initially bare 4H-SiC(11-20), after adsorbing 7.5 HF per nm², 1.07 nm² cell by r2SCAN+rVV10 (remark: from a provisional projection) -> initial mean ICOHP of intact Si–C backbonds, surface Si later bonded to 1 added F -8.54 eV, average Si-C back-bond ICOHP after surface modification (unbroken bonds, surface Si with 1 added F) -7.45 eV
the reaction Hf(N(CH3)2)2(NH2)(Cp)* + H* → Hf(N(CH3)2)(NH2)(Cp)* + HN(CH3)2* on Hf/N-terminated HfN(100) by rev-vdW-DF2 (remark: this method missed its lab check; a much lower path may exist) -> Ea relative to separately adsorbed reactants 1.95 eV
antipolar orthorhombic Pbca Hf₀.₇₅Zr₀.₂₅O₂ with 6.25% uncompensated O vacancies on the O sites, cell and ions relaxed to zero stress, single Hf₂₄Zr₈O₆₀ SQS cell by r2SCAN+rVV10 -> mean qB(Hf) 2.67 e, mean qB(Zr) 2.24 e, mean qB(O) -1.37 e
clean Pt(111) surface, surface Pt atom (bonded to H and 9 Pt; 0.1 Å above the adsorbate-free surface's top heavy atom; one of 3 alike) beside the adsorbed product of the step N2H4 → NHNH2* + H* (N2H4 dissociates at a bond to H), surface coverage 0.94 nm⁻² by r2SCAN+rVV10 (remark: the program warned about the relaxation's electronic state; the product may have lower forms) -> d(Pt–H) 1.87 Å, min. Pt-Pt bond distance 2.67 Å, length of the longest platinum–platinum bond 2.89 Å
NH₃* → NH₂* + H*, Ru(0001), 3.1 Me-amd nm⁻² precoverage, 1.59 nm² cell, Me-amd: N,N'-dimethylacetamidinate by rev-vdW-DF2 (remark: this method missed its lab check on clean surfaces' barriers) -> barrier height from the adsorbed reactant to the transition state 1.19 eV, reverse activation barrier from the separately adsorbed products 1.64 eV, saddle-point energy with respect to the gaseous reactant 0.65 eV
GaF₃(01-12) slab at its fivefold-coordinated site, reaction Ga* + F* + H2O(g) → Ga(OH)* + HF(g) at a top Ga atom (originally bonded to 5 F), 2.01 nm² slab cell by rev-vdW-DF2//r2SCAN+rVV10 (remark: not checked against measurements) -> ΔE of ligand uptake -0.33 eV
reaction ZrF* + H* → Zr* + HF* on Al-terminated D023-ZrAl3(110) by RPBE//rev-vdW-DF2 (remark: this method puts whole depositions too far uphill) -> energy of reaction with all species adsorbed separately 2.55 eV
hexagonal lanthana, Ge–Si defect pair (Ge_La–Si_La), charge +1, spin 1/2, about C1 symmetry, nucleus: Ge with 3 O at 1.80 to 1.87 Å, part of the defect and with the most spin by PBEsol on HSE06 geometries (remark: this charge is never the stable one; the isotropic part lacks core polarization) -> isotropic component of the germanium-73 hyperfine tensor -567 MHz, ⁷³Ge anisotropic hf coupling A_aniso (A∥ = A_iso + 2A_aniso) -16.0 MHz
TiN(100) (clean surface), surface Ti atom (bonded to 5 N, and to F of the adsorbate; 0.2 Å above the adsorbate-free surface's top heavy atom) beside the adsorbed product of the step WF6 → WF5* + F*, surface coverage 0.86 nm⁻² by r2SCAN on r2SCAN+rVV10 geometries (remark: the program warned about the relaxation's electronic state; the product may have lower forms) -> ground-state Bader charge of Ti 2.05 e, Ti Bader charge (core-hole state, incl. hole charge) 1.64 e, m_spin at the Ti site (ground state) 0.01 μ_B, Ti atomic spin moment (core-hole state) -1.73 μ_B
perovskite SrZrO3 with 1 Ga for Zr and 1 Ta for Zr in 8 formula units, lowest arrangement found, stress-free, space group P-1, pseudocubic axes a ≤ b ≤ c by PBEsol on r2SCAN+rVV10 geometries (remark: this method missed its lab check) -> aa component of the electronic dielectric tensor 4.67, high-frequency dielectric constant along b 4.69, clamped-ion dielectric constant in the c direction 4.66
alpha-Al2O3 (space group R-3c), Hf on Al's site next to a vacancy of O, charge 0, spin 1/2, about C1 symmetry, nucleus: O with 3 Al at 1.83 to 1.96 Å and 1 Hf at 2.14 Å, 2.14 Å from the atom with the most spin by HSE06 -> ¹⁷O A_iso -11.3 MHz, anisotropic part b of the ¹⁷O hyperfine interaction (A∥ = a_iso + 2b) -6.37 MHz, oxygen-17 quadrupole coupling constant (QCC) 2.64 MHz, nuclear quadrupole coupling asymmetry η 0.58, ∫(ρ↑ − ρ↓) dV over the atom's Voronoi cell 0.051 electrons, PAW-sphere s spin population of the atom 0.001 electrons
P substituting for Sc at the coincidence interface of Al3Sc(111) with Si-terminated 3C-SiC(111), one solute atom per 1.16 nm², matched at 4:13 surface cells, rotated by 13.9°, SiC strained by 4.1% and 4.1% by r2SCAN (remark: this method missed its lab check; an idealized interface, with no sites tried inside the SiC; the conductor would break within itself first) -> effect of solute on work of separation, per solute atom, Rice-Wang (positive = cohesion-enhancing, negative = embrittling), Al₃Sc-side fracture surface carrying the solute 0.91 eV, change in work of separation per unit area, solute on the Al₃Sc fracture surface 0.13 J/m^2